Q: What does r2SCAN+rVV10 give for the (11-20) surface of ZnAlPS [R3m]?
A: The surface energy is 0.92 J/m2.

Task: estimate the r²SCAN result for the (11-20) MgTa2N3 surface [P63/mcm].
Answer: surface energy 2.38 J/m2

Task: estimate the r²SCAN result for the (110) Na8BeAl4Si7O24Cl2 surface [P-4] (remark: perhaps lowered by a distortion).
Answer: surface energy 1.28 J/m2

Q: What does r²SCAN give for the (103) Co3Al2Si surface [P4/mmm]?
A: The surface energy is 2.07 J/m2.

Q: What does r²SCAN give for the (221) LuNi4P2 surface [P42/mnm] (without spin polarization)?
A: The surface energy is 1.74 J/m2.

Task: estimate the r2SCAN+rVV10 result for the (11-20) Zn4TeSe3 surface [R3m].
Answer: surface energy 0.47 J/m2

Q: What does r²SCAN give for the (111) Hf2BC surface [Cmcm]?
A: The surface energy is 2.13 J/m2.

Q: What does r²SCAN give for the (110) monoclinic AgO surface?
A: The surface energy is 0.98 J/m2.

Task: estimate the r²SCAN result for the (111) K2Ti2O5 surface [C2/m].
Answer: surface energy 0.55 J/m2

Q: What does PBEsol give for the (011) Ag2SiO3 surface [P212121]?
A: The surface energy is 0.61 J/m2.

Q: What does r2SCAN+rVV10 give for the (001) surface of InSn3Te4 [P4/mmm]?
A: The surface energy is 0.35 J/m2.

Task: estimate the r²SCAN result for the (11-20) surface of CeGa2 [P6/mmm].
Answer: surface energy 1.29 J/m2

Q: What does r2SCAN+rVV10 give for the (010) PbIn2Te4 surface [Cccm]?
A: The surface energy is 0.27 J/m2.

Task: estimate the r2SCAN+U result for the (0001) NaNi2IO6 surface [R-3] (remark: may be polar).
Answer: surface energy 0.89 J/m2

Task: estimate the r²SCAN result for the (211) surface of Zr5Al3 [I4/mcm].
Answer: surface energy 1.86 J/m2

Q: What does r²SCAN give for the (001) Pr3Cu4Si4 surface [Immm]?
A: The surface energy is 1.41 J/m2.

Task: estimate the r²SCAN result for the (104) Sc4OsPt3 surface [P4/mmm].
Answer: surface energy 1.57 J/m2

Task: estimate the r²SCAN result for the (110) L12 PaIr3 surface.
Answer: surface energy 2.56 J/m2

Task: estimate the r2SCAN+U result for the (011) SrLaMnSbO6 surface [Pc] (remark: may be polar).
Answer: surface energy 1.30 J/m2

Task: estimate the r²SCAN result for the (110) BeGeN2 surface [Pna21] (remark: may be polar).
Answer: surface energy 2.24 J/m2

Task: estimate the r2SCAN+rVV10 result for the (110) SrZnSnSe4 surface [Ama2].
Answer: surface energy 0.40 J/m2

Task: estimate the r²SCAN result for the (130) surface of Sr2InF7 [P21/c].
Answer: surface energy 0.53 J/m2

Q: What does r²SCAN give for the (131) Ba7Al4Ge9 surface [Fmm2]?
A: The surface energy is 0.63 J/m2.

Q: What does r2SCAN+rVV10 give for the (111) Ca2BiO4 surface [Pbam]?
A: The surface energy is 0.86 J/m2.

Q: What does r²SCAN give for the (001) Ba2IrO4 surface [I4/mmm]?
A: The surface energy is 0.42 J/m2.

Q: What does r²SCAN give for the (112) Fe2Ni8Ge surface [C2/m]?
A: The surface energy is 1.97 J/m2.

Task: estimate the r2SCAN+rVV10 result for the (100) surface of Rh2Sn [Pnma].
Answer: surface energy 1.97 J/m2

Q: What does r²SCAN give for the (311) Sr6HfO8 surface [Fm-3m]?
A: The surface energy is 1.16 J/m2.

Q: What does r²SCAN give for the (113) Cu13Al3 surface [P4/mmm]?
A: The surface energy is 1.59 J/m2.

Q: What does r²SCAN give for the (20-21) surface of Ta2MnAl3 [P63/mmc]?
A: The surface energy is 2.11 J/m2.

Q: What does r2SCAN+rVV10 give for the (121) CdZnGe2P4 surface [I-4]?
A: The surface energy is 0.97 J/m2.

Q: What does r²SCAN give for the (111) surface of Rb2WO4 [Pnma] (remark: perhaps lowered by a distortion)?
A: The surface energy is 0.27 J/m2.